[r2SCAN] Mg2Cd2Se2TeS (space group P1): ΔEf = -1.05 eV per atom
[PET-OMat-S (machine-learned potential)] AgAu₃CsP₂Rb (space group Cm): ΔEf = -0.41 eV per atom
[PBEsol] SiTa₅ (space group R3̄m): ΔEf = -0.08 eV per atom; vs lab value: SiTa5 (phase not stated): formation enthalpy = -135 kJ/mol, or -0.234 eV/atom (298 K)
[r2SCAN] AgHfZn (space group P6̄m2): ΔEf = -0.09 eV per atom
[HSE06] AlHfO₆Sr₂ (space group Fm3̄m) (remark: doubtful: it includes the strain energy of another functional's geometry): ΔEf = -2.97 eV per atom
[PBEsol] As₄CdGaInSn (space group I4̄): ΔEf = -0.17 eV per atom
[PBEsol] TiTaAl6 (space group C2/m): ΔEf = -0.37 eV per atom
[TM] AuTaTi (space group P4/nmm): ΔEf = -0.27 eV per atom
[PET-OMat-S (machine-learned potential)] LaS₃Sc₂ (space group P3̄m1): ΔEf = -1.95 eV per atom
[AM05] Cs₂NaNbSe₄ (space group I4̄2m): ΔEf = -1.17 eV per atom
[LDA] Ag₄C₂O₃S₃ (space group Pm) (remark: doubtful: it includes the strain energy of another functional's geometry): ΔEf = -0.40 eV per atom
[PBEsol] Ag₂CdSe₄Si (space group I4̄2m): ΔEf = -0.32 eV per atom
[PET-OMat-S (machine-learned potential)] AsCaNi₂Si (space group I4mm): ΔEf = -0.67 eV per atom
[r2SCAN] Ga₄HfSb₄Zr₃ (space group I4mm): ΔEf = -0.47 eV per atom
[PBEsol] Na4Au2PAs (space group Amm2): ΔEf = -0.46 eV per atom
[r2SCAN+D3(BJ)] CdO₆Ta₂ (space group C2/m): ΔEf = -2.72 eV per atom
[optPBE-vdW] GeSn₃V₄Zr₄ (space group I4mm): ΔEf = -0.35 eV per atom
[r2SCAN] Al₂NiPt₃Y₂ (space group P3m1): ΔEf = -1.10 eV per atom
[HSE06] BiGaSe₄ (space group Cmmm) (remark: doubtful: it relaxed to a cell whose proportions differ from the given one's by over 8%): ΔEf = 0.02 eV per atom
[LAK] PdAl2 (space group Fm-3m): ΔEf = -0.50 eV per atom
[PBEsol+D3(BJ)] Ba₃CaTe₄ (space group Cmmm): ΔEf = -1.83 eV per atom
[rev-vdW-DF2] CuGe₃Sr (space group I4mm): ΔEf = -0.33 eV per atom
[HSE06+D3(BJ)] Se₅V₂ (space group P2₁/m): ΔEf = -0.48 eV per atom
[HSE06] YNi2Al (space group P4/mmm) (remark: doubtful: it includes the strain energy of another functional's geometry): ΔEf = -0.42 eV per atom
[PBEsol] BrHIK (space group Pm): ΔEf = -0.99 eV per atom
[r2SCAN] Co₆HfNbSc₄ (space group I4/mmm): ΔEf = -0.33 eV per atom
[PET-OMat-S (machine-learned potential)] HfMoN₄Zr₂ (space group I4/mmm): ΔEf = -1.42 eV per atom
[r2SCAN] Ga5Sb3Te3 (space group Pmm2): ΔEf = -0.30 eV per atom
[r2SCAN] Cd₂Te₇Zn₅ (space group R3m): ΔEf = -0.55 eV per atom
[HSE06] BaIrNiZn (space group R3m): ΔEf = -0.18 eV per atom
[PBEsol] Ni4MnCu3 (space group Fmm2): ΔEf = 0.02 eV per atom
[PET-OMat-S (machine-learned potential)] As₂Ti (space group P6₄22): ΔEf = -0.49 eV per atom